PBE+D3(BJ) gives a sheet of Hf2Sn2S3Se5 [Cm] (1 layer) a mean electron effective mass of 0.59 electron masses. PBEsol predicts that Y₂AsPO₈ [I4̄m2] has a mean electron effective mass of 0.64 electron masses. PBEsol gives SnHfSiO₆ [P2] a mean electron effective mass of 0.82 electron masses. PBEsol predicts that ScGaO₃ [C2/m] has a mean electron effective mass of 0.42 electron masses. PBE gives GaAlB₂N₄ [P3m1] a mean electron effective mass of 0.48 electron masses. PBEsol predicts that In₂AlGaO₆ [R3] has a mean electron effective mass of 0.21 electron masses. PBEsol predicts that YInSi₂O₇ [C2] has a mean electron effective mass of 0.46 electron masses. r2SCAN predicts that HfZrGe2O8 [I-4] has a mean electron effective mass of 0.93 electron masses. optB88-vdW gives Bi₃SbS₂TeSe₃ [Cm] (remark: doubtful: the gap is so narrow that the bands may be inverted) a mean electron effective mass of 0.28 electron masses. PBE+D3(BJ) gives a nanosheet of WSSe [R3m] (1L nanosheet) (remark: doubtful) a mean electron effective mass of 0.69 electron masses. PBE+D3(BJ) predicts that a sheet of AsPTe3 [C2/m] (1 layer) has a mean electron effective mass of 0.12 electron masses. r²SCAN+D3(BJ) gives W₃S₅Se [Cm] (remark: doubtful) a mean electron effective mass of 0.55 electron masses. PBE+D3(BJ) gives a nanosheet of CdI2-type SnSe₂ (thickness of 2 layers) a mean electron effective mass of 0.31 electron masses. LDA gives a nanosheet of 3R-MoS₂ [R3m] (thickness of 2 layers) (remark: doubtful) a mean electron effective mass of 0.75 electron masses. optB88-vdW predicts that a nanosheet of In₃GaSe₄ [Pm] (thickness of 2 layers) has a mean electron effective mass of 0.15 electron masses. GLLB-SC gives a nanosheet of WMoS₂Se₂ [Cm] (thickness of 2 layers) (remark: doubtful) a mean electron effective mass of 1.26 electron masses. r2SCAN gives MgCdHgO₃ [Cm] (remark: doubtful: the gap is so narrow that the bands may be inverted) a mean electron effective mass of 0.11 electron masses. PBE gives SrPbS₂O₆ [Pm] a mean electron effective mass of 1.16 electron masses. rVV10 gives Ge₄STe₂Se [Pm] (remark: doubtful) a mean electron effective mass of 0.22 electron masses. rev-vdW-DF2 gives a nanosheet of PtZnO₂ [P4/nmm] (thickness of 2 layers) (remark: doubtful: the result may have an error that comes from the set-up or the analysis) a mean electron effective mass of 0.15 electron masses. PBE+D3(BJ) predicts that a nanosheet of MoSeTe [P3̄m1] (thickness of 4 layers) has a mean electron effective mass of 0.57 electron masses. PBEsol predicts that Si₃Ge₃N₈ [C2] has a mean electron effective mass of 0.37 electron masses. GLLB-SC predicts that MgTe [F4̄3m] has a mean electron effective mass of 0.21 electron masses. PBE+D3(BJ) gives Bi₇SbTe₁₂ [R3m] (remark: doubtful: the gap is so narrow that the bands may be inverted) a mean electron effective mass of 0.08 electron masses.